When a substitutional Li impurity at the Sr site (Li_Sr) in tetragonal SrTiN₂ [P4/nmm] (in the growth that favours it most) is calculated with r²SCAN with HSE06 band edges, the formation energy with Fermi level in mid gap is 1.89 eV.
When a dilute Cu impurity in tetragonal Ba₂Mn₃Sb₂O₂ [I4/mmm] is calculated with r²SCAN (remark: it replaces Mn), the heat of solution at saturation is 0.33 eV and the change of volume is -9.4 Å³ per solute atom.